* the reaction AlH3(N(CH3)3)* → AlH3* + N(CH3)3* on Al/Sc-terminated Al3Sc(111) precovered with 5.2 I per nm², 1.16 nm² cell: harmonic transition-state theory on optB88-vdW//rev-vdW-DF2 (remark: the same calculation in rev-vdW-DF2 missed its lab check on clean surfaces' barriers; no saddle was found on the path; may be too fast, as any rise to the separated fragments isn't counted) log₁₀ of the reaction probability per gas-surface collision at 300 °C, without blocking by the layer -2.7
* amorphous InGaZnO4 generated with a cooling rate of 3 K/ps, Ga atom (bonded to 4 O; 3.30 Å from the defect) at an O vacancy holding one H (charge +1; as H on metal; the missing O was bonded to 1 In, 1 Ga and 1 Zn; nearest metals Zn at 1.8 Å, In at 2.0 Å, Ga at 2.5 Å, Ga at 3.3 Å and In at 3.7 Å): HSE06 on r2SCAN geometries (remark: such values missed their lab check; a learned potential made the glass) ⁷¹Ga quadrupole coupling C_Q (eQV_zz/h) 26.1 MHz
* amorphous In-Ga oxide (In:Ga = 2:1), O atom (bonded to 3 In; 3.49 Å from the defect) at an O vacancy (charge 0; the missing O was bonded to 2 In and 1 Ga; nearest metals In at 1.9 Å, In at 2.1 Å, Ga at 2.2 Å, In at 3.6 Å and In at 3.6 Å): LAK on r2SCAN geometries (remark: such values missed their lab check; a learned potential made the glass; it may ionize in a larger cell) ¹⁷O quadrupolar coupling constant C_Q 5.46 MHz
* TaN (No. 189), diffusion of interstitial phosphorus, at the energy minimum P displaces one N atom and sits on its lattice site: PBEsol on rescaled r2SCAN geometries (remark: not checked against measurements; the small cell strains the interstitial, raising its energy; the small cell strains the saddle, raising its energy; a lower path may have been missed) activation energy for migration along [001] neglecting zero-point energy 4.66 eV, activation energy for migration parallel to [001] including r2SCAN zero-point energy 4.65 eV
* a single Ag adatom at a B step (with a triangular microfacet) of Rh(111): transition-state theory on r2SCAN+rVV10 with PBEsol's prefactor (remark: this method missed its lab check on barriers; the slab's magnetism may be an artefact) jump rate per path over the step edge to the lower terrace at 25 °C 2900 s⁻¹, jump rate per path over the step edge to the lower terrace at 100 °C 160000 s⁻¹, jump rate per path over the step edge to the lower terrace at 250 °C 1.5e+07 s⁻¹, jump rate per path over the step edge to the lower terrace at 400 °C 1.9e+08 s⁻¹
* interstitial H near the polar-face SiO2/4H-SiC interfaces, model 3, Si-face (0001) 4H-SiC/a-SiO2 interface 1, 1.4 Å on the SiO2 side, bonded to 1 C in the +1 state and to 1 C in the -1 state: HSE06 (remark: one site in one model; its rebonding leaves an atom further out short of a bond; this method missed its lab check) (0/-1) charge transition level above the VBM of amorphous SiO2 5.33 eV, energy from the 0/-1 transition level up to the amorphous SiO2 CBM 2.14 eV
* Ti2AlN (No. 194), interstitial chlorine, energetically preferred site, Cl with 2 Ti and 3 Al neighbors, referenced to Cl2 gas: RPBE on rescaled r2SCAN geometries (remark: not checked against measurements) solution energy without ZPE correction 2.34 eV, energy of solution corrected for zero-point vibrations using r2SCAN frequencies 2.38 eV
* bilayer of α-In2Se3-type In2S3 (fourfold side down) on α-In2Se3-type In2S3 (fourfold side up) with its upper layer shifted 1/6 of the cell's long diagonal from AcBbA AbBcA stacking, at +2% biaxial strain, sites lettered from the bottom, anions in capitals, AcBbA BcCaB is at 1/3: r2SCAN+rVV10 (remark: not checked against measurements; a layer's own planes slip at some shifts, so it may keep its form only by symmetry) stacking energy relative to AcBbA BcCaB 57.34 meV per unit cell, d_int (distance between the layers' facing atomic planes) 3.241 Å, electrostatic potential offset between vacuum plateaus (top minus bottom) -38.9 mV